Calculated properties

Task: estimate the PBEsol result for CrPd₂Ag [P4/mmm, no. 123] (at 4 GPa).
Answer: N(E) within ~0.2 eV of E_F 0.796 states/eV per atom, average Fermi velocity 3.097 10⁵ m/s, spin polarization near the Fermi level 74.40 %, maximum spin magnetic moment on a single atom 3.145 μB and μ_orb of the most magnetic element 0.007 μB

Q: What does LDA give for epsilon-plutonium [Im-3m, no. 229] (remark: not the ground state)?
A: The N(E) within ~0.2 eV of E_F is 5.763 states/eV per atom, the average Fermi velocity is 1.544 10⁵ m/s, the spin polarization near the Fermi level is 77.75 % and the maximum spin magnetic moment on a single atom is 4.494 μB.

Q: What does vdW-DF-cx give for L12-ordered CoPt₃ (+2% biaxial strain in the (110) plane)?
A: The N(E) within ~0.2 eV of E_F is 1.505 states/eV per atom, the average Fermi velocity is 3.011 10⁵ m/s, the spin polarization near the Fermi level is -43.12 %, the maximum spin magnetic moment on a single atom is 1.930 μB, the total energy per atom referenced to zero strain is 15.78 meV atom⁻¹ and the average in-plane stress (tensile positive) is 8.673 GPa.
In the lab, unstrained CoPt3 (Cu3Au type, Pm-3m) shows an ordered moment of 1.64 μB (for Co, atomically ordered).

Q: What does MS-PBEl give for RhCu₂Al₄ [Cmmm, no. 65] (+2% biaxial strain in the (001) plane, other dimensions held)?
A: The N(E) within ~0.2 eV of E_F is 0.243 states/eV per atom.

Q: What does HSE06 give for LaGaO [P4/nmm, no. 129]?
A: The N(E) within ~0.2 eV of E_F is 0.407 states/eV per atom.

Task: estimate the LDA result for Fe5Al3 [Im-3m] (+2% biaxial strain in the (001) plane, other dimensions held).
Answer: N(E) within ~0.2 eV of E_F 0.981 states/eV per atom, spin polarization near the Fermi level -41.01 %, maximum spin magnetic moment on a single atom 2.125 μB, magnetocrystalline anisotropy energy E_MCA (positive favors an easy axis) 0.009 meV atom⁻¹, magneto-crystalline anisotropy energy (MAE) per volume (positive values favour an easy axis) 0.122 MJ/m³ and μ_orb of the most magnetic element 0.033 μB

Q: What does LAK give for Ba₂CuO₂Cl₂ [I4/mmm, no. 139]?
A: The N(E) within ~0.2 eV of E_F is 0.125 states/eV per atom.

Task: estimate the PBEsol result for EuCo₄Sb₃ [P4/mmm, no. 123].
Answer: N(E) within ~0.2 eV of E_F 0.949 states/eV per atom, spin polarization near the Fermi level 31.33 % and maximum spin magnetic moment on a single atom 6.801 μB

Task: estimate the optB88-vdW result for B2 WMo [Pm-3m] (+2% biaxial strain in the (001) plane, other dimensions held).
Answer: N(E) within ~0.2 eV of E_F 0.533 states/eV per atom, average Fermi velocity 6.026 10⁵ m/s, total energy per atom referenced to zero strain 25.12 meV atom⁻¹ and average in-plane stress (tensile positive) 12.13 GPa

Q: What does AM05 give for CoSn [C2/m, no. 12]?
A: The N(E) within ~0.2 eV of E_F is 0.779 states/eV per atom.

Q: What does AM05 give for Cu2Se3 [Immm]?
A: The N(E) within ~0.2 eV of E_F is 0.371 states/eV per atom.

Q: What does PBEsol give for Co₃Ni₃Sn₂ [R3m, no. 160] (remark: doubtful: the average over energy may be far from the value at the Fermi level itself, and can even change the other way)?
A: The N(E) within ~0.2 eV of E_F is 1.432 states/eV per atom.

Q: What does r²SCAN give for Hf₅ZrC₂P₂ [Amm2, no. 38] (+1.5% biaxial strain in the (100) plane)?
A: The N(E) within ~0.2 eV of E_F is 0.353 states/eV per atom, the total energy per atom referenced to zero strain is 7.342 meV atom⁻¹ and the average in-plane stress (tensile positive) is 4.731 GPa.

Task: estimate the PBEsol result for Sc₄RhAu₂Ga [R-3m, no. 166].
Answer: N(E) within ~0.2 eV of E_F 0.672 states/eV per atom, Hill shear modulus 39.03 GPa, isotropic Young's modulus in the Voigt–Reuss–Hill (VRH) scheme 105.2 GPa, C11 174.0 GPa, C12 95.93 GPa and C13 73.38 GPa

Q: What does PBEsol+SOC give for PbFe₂Cl₆ [P-31m, no. 162] (on the lattice of PbMn2Cl6)?
A: The N(E) within ~0.2 eV of E_F is 1.111 states/eV per atom, the maximum spin magnetic moment on a single atom is 3.510 μB and the maximum magnitude of the site-projected orbital moment is 0.144 μB.

Task: estimate the r²SCAN+SOC result for Ta₃MoC₄ [I4/mmm, no. 139].
Answer: N(E) within ~0.2 eV of E_F 0.393 states/eV per atom

Task: estimate the HSE06 result for L12 TiPd₃ [Pm-3m, no. 221] (-3% biaxial strain in the (111) plane, other dimensions held).
Answer: N(E) within ~0.2 eV of E_F 0.230 states/eV per atom and average Fermi velocity 4.148 10⁵ m/s

Task: estimate the r²SCAN result for Ti4N3 [I4/mmm] (at 10 GPa).
Answer: N(E) within ~0.2 eV of E_F 0.510 states/eV per atom

Task: estimate the LDA (VWN) result for Ru2CoAl3 [P4/mmm].
Answer: N(E) within ~0.2 eV of E_F 0.678 states/eV per atom

Q: What does vdW-DF3-opt2 give for La₆GePb₂ [Amm2, no. 38]?
A: The N(E) within ~0.2 eV of E_F is 0.972 states/eV per atom.

Task: estimate the r²SCAN result for PdLi₄ [Immm, no. 71].
Answer: N(E) within ~0.2 eV of E_F 0.310 states/eV per atom, Hill shear modulus 11.80 GPa, isotropic Young's modulus in the Voigt–Reuss–Hill (VRH) scheme 31.14 GPa, polycrystalline Poisson's ratio ν (Hill average) 0.319, longitudinal sound velocity v_l (polycrystalline) 4.005 km/s and transverse elastic wave velocity in the polycrystal 2.065 km/s

Q: What does OFR2 give for TaMn2AlB4 [Pmmm]?
A: The N(E) within ~0.2 eV of E_F is 0.559 states/eV per atom, the spin polarization near the Fermi level is -33.22 % and the maximum spin magnetic moment on a single atom is 1.903 μB.

Task: estimate the HSE06 result for Pt4GeTe5 [R-3m] (+1.2% biaxial strain in the (11-20) plane).
Answer: N(E) within ~0.2 eV of E_F 0.399 states/eV per atom

Q: What does PBEsol give for titanium monoboride [Pnma, no. 62] (+2.4% biaxial strain in the (010) plane)?
A: The N(E) within ~0.2 eV of E_F is 0.527 states/eV per atom, the total energy per atom referenced to zero strain is 18.72 meV atom⁻¹ and the average in-plane stress (tensile positive) is 11.54 GPa.